Compound	Space group	Method	Result
cesium silver fluoride (CsAgF4)	#140	DFT (r2SCAN)	volume 21 Å^3/atom
CdAl2GeAs4	#82	r2SCAN+rVV10	E_form -0.3 eV atom⁻¹